Relaxed structures from a DFT study of N on Ge's site next to a vacancy of Ge in Ge (Fd-3m)

They can include metastable forms and reference structures, such as a clean host or a free molecule. Learned potentials proposed many of the starting structures, and made any amorphous part.

A periodic cell (Ge254N, net moment 1 μB), relaxed in r2SCAN:
255
Lattice="-11.3521 11.3521 11.3521 11.3521 -11.3521 11.3521 11.3521 11.3521 -11.3521" pbc="T T T"
Ge 12.767 9.934 -9.926
Ge 14.19 8.512 -8.509
Ge 11.342 11.356 -8.517
Ge 12.766 7.093 -7.088
Ge 9.913 9.939 -7.103
Ge 8.428 11.361 -5.757
Ge 8.518 5.676 -5.667
Ge 14.191 5.671 -5.662
Ge 11.341 8.511 -5.671
Ge 7.083 9.938 -4.275
Ge 9.88 12.768 -4.306
Ge 7.01 15.587 -4.347
Ge 12.782 4.244 -4.233
Ge 7.125 4.253 -4.227
Ge 9.939 7.086 -4.242
Ge 15.611 7.083 -4.239
Ge 12.766 9.907 -4.235
Ge 11.319 11.346 -2.864
Ge 8.459 14.19 -2.891
Ge 5.666 17.017 -2.86
Ge 2.838 2.836 -2.833
Ge 8.567 2.838 -2.783
Ge 14.213 2.833 -2.796
Ge 19.861 2.839 -2.833
Ge 5.682 5.686 -2.844
Ge 11.368 5.662 -2.811
Ge 17.026 5.659 -2.807
Ge 8.511 8.514 -2.845
Ge 14.186 8.47 -2.793
Ge 5.672 11.352 -2.842
Ge 1.414 1.422 -1.412
Ge 7.101 1.416 -1.416
Ge 18.433 1.42 -1.406
Ge 15.653 4.195 -1.351
Ge 4.257 4.264 -1.424
Ge 7.107 7.087 -1.418
Ge 4.261 9.931 -1.423
Ge 9.934 9.923 -1.421
Ge 1.426 12.77 -1.424
Ge 7.092 12.768 -1.424
Ge 4.256 15.606 -1.423
Ge 1.421 18.45 -1.409
Ge 12.931 1.395 -1.268
Ge 10.024 4.235 -1.334
Ge 12.79 7.016 -1.338
Ge 8.519 0 0.004
Ge 5.679 2.84 -0.002
Ge 2.834 5.691 -0.015
Ge 8.536 5.665 0.01
Ge 5.681 8.507 -0.001
Ge 11.36 8.499 0.006
Ge 2.839 11.349 -0.002
Ge 8.515 11.348 -0.003
Ge 0.007 14.181 0.002
Ge 5.678 14.192 -0.002
Ge 2.841 17.025 0.002
Ge 0.002 19.865 0.006
Ge 16.919 2.633 0.104
Ge 11.483 2.809 0.138
Ge 14.222 5.56 0.12
Ge 14.509 0.072 0.227
Ge 12.858 -1.364 1.412
Ge 4.255 1.419 1.419
Ge 9.938 1.416 1.423
Ge 21.264 1.414 1.412
Ge 18.376 4.192 1.375
Ge 1.414 4.264 1.413
Ge 7.1 4.253 1.42
Ge 4.255 7.094 1.418
Ge 9.949 7.082 1.429
Ge 1.413 9.928 1.419
Ge 7.098 9.928 1.419
Ge -1.417 12.767 1.422
Ge 4.258 12.771 1.421
Ge 9.929 12.77 1.417
Ge 1.417 15.61 1.42
Ge 12.921 4.118 1.755
Ge 16.801 0.068 2.524
Ge 8.561 -2.792 2.839
Ge 14.179 -2.849 2.85
Ge 19.844 -2.828 2.834
Ge 5.678 -0.003 2.836
Ge 11.474 0.116 2.814
Ge 2.833 2.839 2.839
Ge 8.525 2.844 2.844
Ge 19.823 2.832 2.815
Ge 16.908 5.56 2.806
Ge -0.015 5.671 2.837
Ge 5.675 5.673 2.834
Ge 2.833 8.512 2.838
Ge 8.521 8.507 2.843
Ge 14.184 8.511 2.844
Ge -0.012 11.336 2.844
Ge 5.675 11.348 2.841
Ge -2.834 14.184 2.845
Ge 2.837 14.191 2.843
Ge 8.509 14.188 2.838
Ge -0.006 17.03 2.843
Ge 11.363 5.675 2.88
N 13.885 3.145 3.143
Ge 18.296 1.394 4.098
Ge 12.92 1.751 4.108
Ge 15.273 4.118 4.108
Ge 15.616 -1.367 4.173
Ge 10.016 -1.343 4.241
Ge 7.1 1.418 4.25
Ge -1.444 4.244 4.246
Ge 18.44 -4.254 4.255
Ge 7.122 -4.23 4.256
Ge 4.257 -1.423 4.262
Ge 1.413 1.411 4.261
Ge 4.256 4.258 4.259
Ge 9.913 4.283 4.28
Ge 1.412 7.093 4.262
Ge 7.085 7.098 4.255
Ge 12.745 7.126 4.283
Ge -1.441 9.907 4.263
Ge 4.249 9.933 4.261
Ge 9.927 9.944 4.256
Ge -4.239 12.767 4.278
Ge 1.415 12.763 4.263
Ge 7.088 12.774 4.262
Ge -1.417 15.607 4.266
Ge 4.263 15.617 4.262
Ge 16.891 2.809 5.545
Ge 17.018 -2.81 5.642
Ge 14.214 0.116 5.555
Ge 8.516 -5.669 5.679
Ge 5.681 -2.841 5.685
Ge 11.364 -2.822 5.664
Ge 2.832 -0.016 5.688
Ge 8.533 0.009 5.665
Ge -0.017 2.834 5.667
Ge 5.674 2.829 5.669
Ge 11.363 2.878 5.666
Ge -2.866 5.662 5.66
Ge 2.833 5.679 5.682
Ge 8.492 5.688 5.688
Ge 14.148 5.675 5.666
Ge -0.005 8.511 5.687
Ge 5.67 8.513 5.674
Ge 11.337 8.541 5.691
Ge -2.812 11.346 5.709
Ge 2.841 11.356 5.686
Ge 8.511 11.356 5.675
Ge -5.657 14.188 5.697
Ge 0.009 14.186 5.692
Ge 5.671 14.191 5.685
Ge 12.787 -1.344 7.012
Ge 7.091 -7.092 7.105
Ge 12.768 -7.099 7.101
Ge 9.938 -4.244 7.09
Ge 15.607 -4.24 7.074
Ge 7.107 -1.414 7.086
Ge 4.254 1.415 7.093
Ge 9.952 1.427 7.076
Ge 15.605 1.416 7.09
Ge 7.088 4.247 7.092
Ge 1.41 4.255 7.093
Ge 12.748 4.283 7.116
Ge -1.434 7.086 7.089
Ge 4.259 7.101 7.108
Ge 9.929 7.098 7.099
Ge 15.599 7.082 7.079
Ge -4.255 9.923 7.094
Ge 1.427 9.939 7.115
Ge 7.101 9.924 7.085
Ge -7.093 12.77 7.1
Ge -1.369 12.768 7.148
Ge 4.264 12.766 7.116
Ge 9.929 12.771 7.099
Ge 11.349 -5.669 8.512
Ge 8.517 -2.833 8.512
Ge 14.189 -2.792 8.468
Ge 5.68 -0.001 8.508
Ge 11.363 0.009 8.495
Ge 2.831 2.832 8.51
Ge 8.525 2.839 8.504
Ge 14.185 2.844 8.504
Ge -0.009 5.676 8.51
Ge 5.671 5.658 8.509
Ge 11.34 5.688 8.537
Ge -2.831 8.514 8.517
Ge 2.843 8.525 8.537
Ge 8.514 8.508 8.514
Ge 14.185 8.507 8.508
Ge -5.673 11.348 8.513
Ge 5.701 11.334 8.511
Ge 0.081 11.361 8.6
Ge 9.923 -7.092 9.937
Ge 7.094 -4.254 9.934
Ge 12.772 -4.23 9.906
Ge 4.258 -1.42 9.931
Ge 9.942 -1.414 9.921
Ge 1.398 1.415 9.915
Ge 7.102 1.416 9.926
Ge 9.936 4.247 9.941
Ge -1.449 4.253 9.903
Ge 4.25 4.251 9.934
Ge -4.258 7.087 9.921
Ge 1.421 7.098 9.94
Ge 7.111 7.057 9.917
Ge -7.095 9.928 9.93
Ge -1.4 9.938 9.945
Ge 9.942 9.924 9.928
Ge 4.292 9.944 9.967
Ge 11.343 -2.841 11.347
Ge 2.831 -0.003 11.344
Ge 8.52 -0.001 11.349
Ge -0.02 2.836 11.333
Ge 5.68 2.833 11.348
Ge -2.831 5.687 11.347
Ge -5.675 8.508 11.347
Ge 5.707 8.47 11.322
Ge 8.516 11.335 11.327
Ge 11.343 -8.513 11.357
Ge 8.481 -5.695 11.355
Ge 5.675 -2.836 11.353
Ge 2.837 5.671 11.357
Ge 8.519 5.658 11.357
Ge 0.037 8.544 11.362
Ge -8.517 11.349 11.353
Ge 7.062 9.943 12.737
Ge 4.256 -4.252 12.772
Ge 9.914 -4.27 12.769
Ge 1.42 -1.42 12.771
Ge 7.097 -1.42 12.77
Ge 4.259 1.417 12.769
Ge -4.252 4.265 12.771
Ge 1.409 4.251 12.764
Ge 7.094 4.251 12.778
Ge -7.094 7.095 12.773
Ge -1.397 7.113 12.773
Ge 4.258 7.099 12.77
Ge 9.92 7.101 12.77
Ge -4.253 9.931 12.767
Ge 8.469 -2.882 14.194
Ge 0 0.002 14.186
Ge 5.684 -0.003 14.198
Ge 2.838 2.836 14.19
Ge -5.661 5.691 14.194
Ge -0.005 5.669 14.19
Ge 5.671 5.671 14.191
Ge 7.014 -4.336 15.59
Ge 4.257 -1.42 15.609
Ge 1.419 1.417 15.609
Ge -1.425 4.253 15.612
Ge 4.264 4.251 15.619
Ge 1.415 7.08 15.613
Ge 5.67 -2.854 17.021
Ge 2.842 0.002 17.028
Ge -0.002 2.837 17.03
Ge 2.838 5.669 17.033
Ge 1.42 -1.408 18.453
Ge 0.001 0.004 19.869

A periodic cell (Ge254N, charge -1), relaxed in r2SCAN:
255
Lattice="-11.3521 11.3521 11.3521 11.3521 -11.3521 11.3521 11.3521 11.3521 -11.3521" pbc="T T T"
Ge 12.764 9.933 -9.925
Ge 14.188 8.512 -8.509
Ge 11.334 11.359 -8.522
Ge 12.768 7.091 -7.084
Ge 9.907 9.94 -7.108
Ge 8.403 11.369 -5.786
Ge 8.519 5.676 -5.668
Ge 14.193 5.671 -5.655
Ge 11.337 8.514 -5.675
Ge 7.007 15.585 -4.358
Ge 7.083 9.938 -4.284
Ge 9.866 12.765 -4.324
Ge 12.797 4.235 -4.216
Ge 7.13 4.252 -4.224
Ge 9.942 7.085 -4.241
Ge 12.764 9.908 -4.238
Ge 8.511 8.517 -2.851
Ge 11.311 11.349 -2.875
Ge 8.457 14.191 -2.898
Ge 5.667 17.018 -2.865
Ge 2.835 2.833 -2.829
Ge 8.575 2.838 -2.78
Ge 14.243 2.846 -2.767
Ge 19.847 2.83 -2.819
Ge 5.681 5.68 -2.839
Ge 11.374 5.663 -2.81
Ge 17.02 5.675 -2.813
Ge 14.187 8.472 -2.798
Ge 5.674 11.353 -2.848
Ge 1.408 1.422 -1.408
Ge 7.105 1.417 -1.415
Ge 18.388 1.489 -1.361
Ge 4.257 4.261 -1.42
Ge 7.11 7.087 -1.42
Ge 4.263 9.932 -1.427
Ge 9.933 9.924 -1.424
Ge 1.43 12.771 -1.427
Ge 7.091 12.77 -1.429
Ge 4.256 15.608 -1.427
Ge 1.418 18.454 -1.409
Ge 10.035 4.233 -1.331
Ge 15.722 4.195 -1.338
Ge 12.798 7.016 -1.337
Ge 12.982 1.389 -1.228
Ge 2.832 -0.003 0.002
Ge 8.524 0.001 0.003
Ge 5.68 2.84 -0.001
Ge 2.831 5.691 -0.015
Ge 8.541 5.666 0.009
Ge 5.681 8.508 -0.002
Ge 11.362 8.501 0.001
Ge 8.514 11.349 -0.006
Ge 2.844 11.352 -0.002
Ge 0.011 14.18 0.001
Ge 5.677 14.193 -0.003
Ge 2.841 17.027 0
Ge -0.006 19.871 0.004
Ge 11.498 2.806 0.141
Ge 14.245 5.556 0.1
Ge 16.795 2.573 0.222
Ge 14.543 0.029 0.304
Ge 18.36 4.19 1.307
Ge 12.849 -1.394 1.416
Ge 4.255 1.421 1.417
Ge 9.947 1.415 1.423
Ge 21.251 1.415 1.409
Ge 1.408 4.264 1.411
Ge 7.103 4.255 1.42
Ge 4.254 7.095 1.417
Ge 9.953 7.085 1.428
Ge 1.419 9.934 1.417
Ge 7.097 9.929 1.419
Ge -1.414 12.767 1.422
Ge 4.26 12.773 1.421
Ge 9.926 12.771 1.416
Ge 1.419 15.61 1.421
Ge 12.935 4.124 1.746
Ge 16.723 0.021 2.491
Ge 8.562 -2.793 2.838
Ge 19.836 -2.823 2.826
Ge 5.678 0 2.831
Ge 11.477 0.106 2.813
Ge 2.83 2.841 2.836
Ge 8.53 2.845 2.84
Ge 19.792 2.843 2.785
Ge 16.927 5.556 2.783
Ge -0.023 5.671 2.835
Ge 5.676 5.675 2.835
Ge 2.832 8.511 2.84
Ge 8.522 8.509 2.843
Ge 14.187 8.513 2.841
Ge -0.008 11.338 2.846
Ge 5.675 11.348 2.843
Ge -2.83 14.184 2.848
Ge 2.84 14.193 2.846
Ge 8.505 14.185 2.841
Ge -0.005 17.032 2.843
Ge 11.371 5.677 2.873
N 13.883 3.152 3.146
Ge 18.255 1.386 4.047
Ge 12.926 1.747 4.103
Ge 15.281 4.124 4.094
Ge 15.614 -1.399 4.185
Ge 10.019 -1.344 4.242
Ge 7.103 1.419 4.246
Ge -1.462 4.235 4.231
Ge 18.442 -4.255 4.255
Ge 7.125 -4.228 4.257
Ge 4.259 -1.418 4.256
Ge 1.409 1.412 4.257
Ge 4.255 4.259 4.258
Ge 9.92 4.285 4.275
Ge 1.408 7.091 4.26
Ge 7.085 7.102 4.258
Ge 12.747 7.131 4.282
Ge -1.438 9.908 4.264
Ge 4.248 9.933 4.264
Ge 9.924 9.948 4.259
Ge -4.234 12.767 4.283
Ge 1.419 12.763 4.267
Ge 7.084 12.774 4.267
Ge -1.411 15.605 4.271
Ge 4.265 15.616 4.267
Ge 16.887 2.806 5.531
Ge 14.216 0.105 5.552
Ge 8.514 -5.671 5.68
Ge 5.68 -2.832 5.677
Ge 11.364 -2.828 5.665
Ge 17.014 -2.824 5.652
Ge 2.83 -0.014 5.684
Ge 8.534 0.009 5.663
Ge -0.026 2.836 5.657
Ge 5.675 2.828 5.665
Ge 11.369 2.877 5.66
Ge -2.867 5.663 5.654
Ge 2.833 5.68 5.682
Ge 8.496 5.688 5.685
Ge 14.155 5.677 5.658
Ge -0.001 8.514 5.691
Ge 5.672 8.518 5.681
Ge 11.337 8.544 5.691
Ge -2.801 11.349 5.717
Ge 2.847 11.359 5.693
Ge 8.51 11.359 5.683
Ge -5.655 14.188 5.699
Ge 0.019 14.188 5.701
Ge 5.673 14.194 5.696
Ge 12.786 -1.345 7.01
Ge 7.095 -7.084 7.111
Ge 12.767 -7.102 7.105
Ge 4.267 -4.258 7.105
Ge 15.609 -4.25 7.081
Ge 9.939 -4.243 7.09
Ge 7.109 -1.411 7.083
Ge 4.254 1.415 7.09
Ge 9.956 1.428 7.072
Ge 15.605 1.414 7.082
Ge 7.09 4.245 7.088
Ge 1.404 4.253 7.087
Ge 12.753 4.286 7.109
Ge -1.435 7.085 7.086
Ge 4.258 7.102 7.11
Ge 9.929 7.101 7.099
Ge 15.6 7.085 7.076
Ge -4.252 9.924 7.095
Ge 1.432 9.94 7.122
Ge 7.094 9.935 7.1
Ge -7.092 12.771 7.102
Ge 4.267 12.767 7.128
Ge -1.352 12.766 7.162
Ge 11.347 -5.671 8.514
Ge 8.518 -2.828 8.511
Ge 14.19 -2.794 8.467
Ge 5.679 -0.001 8.506
Ge 11.365 0.009 8.495
Ge 2.828 2.832 8.506
Ge 8.528 2.837 8.501
Ge 14.188 2.845 8.498
Ge -0.008 5.677 8.509
Ge 5.673 5.655 8.505
Ge 11.343 5.688 8.533
Ge -2.825 8.518 8.518
Ge 2.851 8.531 8.545
Ge 8.513 8.51 8.515
Ge 14.185 8.51 8.507
Ge -5.67 11.349 8.515
Ge 5.713 11.358 8.538
Ge 0.111 11.37 8.624
Ge 9.916 -7.084 9.933
Ge 7.102 -4.248 9.926
Ge 12.771 -4.228 9.904
Ge 4.258 -1.42 9.93
Ge 9.945 -1.411 9.919
Ge 1.393 1.414 9.91
Ge 7.104 1.416 9.924
Ge 4.249 4.249 9.932
Ge 9.94 4.245 9.939
Ge -1.451 4.253 9.899
Ge 7.114 7.049 9.914
Ge -4.256 7.088 9.918
Ge 1.422 7.098 9.939
Ge -7.095 9.93 9.931
Ge -1.391 9.939 9.946
Ge 9.926 9.935 9.935
Ge 4.301 9.946 9.976
Ge 11.35 -2.834 11.348
Ge 2.829 -0.001 11.34
Ge 8.522 -0.001 11.349
Ge -0.022 2.836 11.331
Ge 5.682 2.833 11.346
Ge -2.836 5.682 11.347
Ge -5.674 8.508 11.347
Ge 5.711 8.459 11.318
Ge 8.488 11.358 11.317
Ge 11.332 -8.511 11.355
Ge 8.484 -5.681 11.361
Ge 5.678 -2.836 11.35
Ge 2.838 5.67 11.356
Ge 8.523 5.655 11.355
Ge 0.029 8.532 11.368
Ge 7.053 9.944 12.731
Ge 4.257 -4.252 12.77
Ge 9.92 -4.26 12.761
Ge 1.419 -1.418 12.771
Ge 7.098 -1.42 12.77
Ge 4.261 1.417 12.768
Ge 1.409 4.249 12.761
Ge 7.096 4.249 12.779
Ge -4.255 4.262 12.772
Ge -7.093 7.095 12.774
Ge -1.403 7.104 12.771
Ge 4.257 7.098 12.771
Ge 9.918 7.101 12.77
Ge -4.249 9.932 12.765
Ge 8.473 -2.88 14.193
Ge -0.001 0.003 14.187
Ge 5.688 -0.001 14.199
Ge 2.84 2.835 14.188
Ge -5.661 5.691 14.197
Ge -0.01 5.659 14.191
Ge 5.672 5.67 14.19
Ge 2.813 8.482 14.216
Ge 7.012 -4.337 15.583
Ge 4.257 -1.418 15.61
Ge 1.419 1.42 15.609
Ge -1.428 4.25 15.613
Ge 4.267 4.249 15.62
Ge 1.41 7.062 15.618
Ge 5.675 -2.851 17.018
Ge 2.841 0.003 17.029
Ge -0.004 2.834 17.032
Ge 2.837 5.659 17.039
Ge 1.416 -1.404 18.457
Ge -1.429 1.429 18.457
Ge -0.007 0.007 19.871

A periodic cell (Ge254N, charge -2, net moment 1 μB), relaxed in r2SCAN:
255
Lattice="-11.3521 11.3521 11.3521 11.3521 -11.3521 11.3521 11.3521 11.3521 -11.3521" pbc="T T T"
Ge 12.762 9.935 -9.926
Ge 14.187 8.513 -8.511
Ge 11.332 11.357 -8.519
Ge 7.092 7.105 -7.093
Ge 12.769 7.091 -7.086
Ge 9.91 9.936 -7.099
Ge 8.517 5.679 -5.671
Ge 14.191 5.672 -5.66
Ge 11.341 8.514 -5.674
Ge 8.438 11.373 -5.748
Ge 7.01 15.584 -4.354
Ge 7.09 9.933 -4.278
Ge 9.89 12.761 -4.299
Ge 12.794 4.235 -4.227
Ge 7.128 4.254 -4.226
Ge 9.943 7.083 -4.24
Ge 12.768 9.904 -4.234
Ge 11.328 11.349 -2.858
Ge 8.464 14.19 -2.893
Ge 5.669 17.016 -2.862
Ge 2.835 2.836 -2.833
Ge 8.57 2.838 -2.787
Ge 14.219 2.841 -2.776
Ge 19.841 2.823 -2.813
Ge 5.68 5.679 -2.838
Ge 11.372 5.66 -2.815
Ge 17.011 5.66 -2.807
Ge 8.512 8.516 -2.846
Ge 14.189 8.467 -2.797
Ge 5.677 11.35 -2.848
Ge 7.105 1.415 -1.417
Ge 18.383 1.474 -1.356
Ge 4.258 4.26 -1.42
Ge 7.11 7.086 -1.418
Ge 4.262 9.932 -1.427
Ge 9.938 9.92 -1.42
Ge 1.427 12.772 -1.426
Ge 7.093 12.768 -1.428
Ge 4.256 15.605 -1.426
Ge 1.417 18.453 -1.408
Ge 12.933 1.362 -1.281
Ge 10.03 4.232 -1.333
Ge 15.711 4.169 -1.336
Ge 12.797 7.008 -1.337
Ge 5.679 2.837 -0.001
Ge 2.832 5.69 -0.015
Ge 8.538 5.664 0.007
Ge 5.681 8.508 -0.002
Ge 11.364 8.495 0.003
Ge 8.517 11.348 -0.004
Ge 2.842 11.35 -0.002
Ge 0.007 14.183 0.001
Ge 5.678 14.189 -0.002
Ge 2.841 17.025 0
Ge 11.492 2.796 0.119
Ge 14.245 5.547 0.097
Ge 16.785 2.548 0.234
Ge 14.519 0.132 0.272
Ge 18.358 4.164 1.317
Ge 12.865 -1.368 1.373
Ge 18.392 -1.382 1.418
Ge 4.255 1.418 1.416
Ge 9.947 1.414 1.42
Ge 21.25 1.416 1.413
Ge 1.409 4.262 1.41
Ge 7.103 4.253 1.42
Ge 4.255 7.095 1.417
Ge 9.954 7.078 1.428
Ge 15.611 7.089 1.417
Ge 1.417 9.932 1.417
Ge 7.1 9.928 1.42
Ge -1.417 12.767 1.422
Ge 4.26 12.77 1.421
Ge 9.93 12.772 1.417
Ge 1.419 15.609 1.422
Ge 12.936 4.108 1.738
Ge 16.751 0.128 2.512
Ge 8.563 -2.795 2.838
Ge 19.835 -2.815 2.822
Ge 5.678 -0.001 2.833
Ge 11.483 0.098 2.798
Ge 2.831 2.838 2.836
Ge 8.53 2.841 2.84
Ge 19.801 2.839 2.808
Ge 16.93 5.546 2.783
Ge -0.017 5.671 2.837
Ge 5.676 5.673 2.835
Ge 2.834 8.513 2.841
Ge 8.524 8.505 2.842
Ge 14.188 8.505 2.84
Ge -0.01 11.336 2.845
Ge 5.678 11.347 2.845
Ge -2.835 14.188 2.844
Ge 2.84 14.19 2.845
Ge 8.509 14.188 2.841
Ge -0.005 17.031 2.84
Ge 14.18 -2.828 2.85
Ge 11.374 5.664 2.869
N 13.883 3.147 3.146
Ge 18.307 1.359 4.096
Ge 12.932 1.735 4.098
Ge 15.29 4.107 4.094
Ge 15.658 -1.371 4.168
Ge 10.022 -1.342 4.237
Ge 7.103 1.42 4.249
Ge -1.451 4.235 4.233
Ge 7.125 -4.229 4.257
Ge 4.259 -1.42 4.258
Ge 1.409 1.41 4.259
Ge 4.254 4.257 4.257
Ge 9.92 4.28 4.276
Ge 1.41 7.091 4.259
Ge 7.085 7.1 4.259
Ge 12.749 7.119 4.28
Ge -1.442 9.904 4.261
Ge 4.25 9.934 4.265
Ge 9.926 9.946 4.259
Ge -4.244 12.766 4.272
Ge 1.417 12.762 4.267
Ge 7.088 12.775 4.267
Ge -1.414 15.606 4.268
Ge 4.266 15.615 4.267
Ge 14.231 0.097 5.546
Ge 16.909 2.795 5.536
Ge 8.514 -5.673 5.682
Ge 14.189 -5.68 5.68
Ge 5.678 -2.836 5.679
Ge 11.367 -2.825 5.662
Ge 17.008 -2.815 5.652
Ge 2.831 -0.015 5.686
Ge 8.535 0.007 5.663
Ge -0.019 2.837 5.665
Ge 5.676 2.831 5.669
Ge 11.373 2.868 5.656
Ge -2.862 5.659 5.656
Ge 2.836 5.68 5.681
Ge 8.497 5.687 5.686
Ge 14.159 5.664 5.655
Ge -0.002 8.513 5.688
Ge 5.673 8.517 5.683
Ge 11.339 8.537 5.689
Ge -2.818 11.349 5.7
Ge 2.843 11.357 5.695
Ge 8.51 11.357 5.683
Ge -5.657 14.191 5.694
Ge 0.011 14.189 5.694
Ge 5.672 14.191 5.696
Ge 12.791 -1.342 7.007
Ge 7.095 -7.088 7.114
Ge 12.769 -7.096 7.098
Ge 4.268 -4.266 7.108
Ge 9.941 -4.242 7.087
Ge 15.615 -4.248 7.082
Ge 7.109 -1.414 7.084
Ge 4.254 1.415 7.092
Ge 9.956 1.428 7.073
Ge 15.608 1.413 7.082
Ge 1.407 4.254 7.089
Ge 7.087 4.252 7.094
Ge 12.752 4.28 7.109
Ge -1.436 7.083 7.085
Ge 4.252 7.104 7.11
Ge 9.926 7.103 7.102
Ge 15.6 7.079 7.075
Ge -4.256 9.92 7.09
Ge 1.424 9.936 7.118
Ge 7.089 9.939 7.102
Ge -7.093 12.771 7.099
Ge -1.377 12.761 7.138
Ge 4.262 12.768 7.13
Ge 11.346 -5.673 8.515
Ge 8.515 -2.835 8.513
Ge 14.19 -2.795 8.466
Ge 5.68 -0.003 8.507
Ge 11.365 0.006 8.494
Ge 2.832 2.836 8.51
Ge 8.527 2.839 8.501
Ge 14.189 2.841 8.499
Ge -0.005 5.679 8.512
Ge 5.672 5.668 8.512
Ge 11.342 5.687 8.532
Ge -2.829 8.516 8.516
Ge 2.854 8.538 8.546
Ge 8.51 8.515 8.518
Ge 14.186 8.505 8.504
Ge -5.672 11.348 8.512
Ge 5.699 11.351 8.543
Ge 11.344 11.357 8.518
Ge 0.072 11.374 8.59
Ge 12.761 -9.929 9.94
Ge 9.914 -7.088 9.934
Ge 7.1 -4.261 9.928
Ge 12.771 -4.229 9.903
Ge 4.26 -1.425 9.932
Ge 9.944 -1.414 9.919
Ge 1.404 1.414 9.92
Ge 7.103 1.417 9.925
Ge -1.449 4.254 9.9
Ge 4.25 4.256 9.934
Ge 9.934 4.252 9.941
Ge -4.258 7.086 9.918
Ge 1.418 7.105 9.937
Ge 7.099 7.076 9.929
Ge -7.096 9.928 9.929
Ge -1.397 9.934 9.938
Ge 9.924 9.939 9.939
Ge 4.262 9.97 9.988
Ge 5.679 -2.843 11.349
Ge 11.348 -2.838 11.35
Ge 2.835 -0.003 11.345
Ge 8.521 -0.003 11.348
Ge -0.018 2.839 11.333
Ge 5.681 2.838 11.347
Ge -2.837 5.681 11.348
Ge -5.673 8.508 11.347
Ge 5.698 8.501 11.332
Ge 8.483 11.35 11.331
Ge 11.331 -8.514 11.356
Ge 8.48 -5.695 11.369
Ge 2.839 5.682 11.356
Ge 8.516 5.668 11.356
Ge 0.028 8.539 11.373
Ge 11.345 8.518 11.356
Ge -8.521 11.348 11.351
Ge -2.828 11.35 11.352
Ge 9.918 -4.268 12.76
Ge 1.422 -1.423 12.772
Ge 7.096 -1.425 12.769
Ge 4.261 1.418 12.767
Ge -4.255 4.261 12.77
Ge 1.412 4.257 12.761
Ge 7.093 4.257 12.778
Ge -7.093 7.095 12.774
Ge -1.404 7.106 12.766
Ge 4.256 7.112 12.772
Ge 9.919 7.104 12.776
Ge -4.249 9.932 12.766
Ge 8.472 -2.885 14.192
Ge 0.002 0.001 14.187
Ge 5.683 -0.003 14.193
Ge 2.841 2.838 14.187
Ge -5.661 5.69 14.196
Ge -0.004 5.672 14.191
Ge 5.672 5.682 14.19
Ge 7.013 -4.345 15.583
Ge 4.256 -1.423 15.607
Ge 1.42 1.421 15.608
Ge -1.422 4.256 15.611
Ge 4.267 4.257 15.617
Ge 1.425 7.088 15.603
Ge 5.673 -2.857 17.016
Ge 2.841 0.001 17.027
Ge -0.004 2.834 17.032
Ge 1.416 -1.407 18.455
Ge -1.431 1.429 18.458
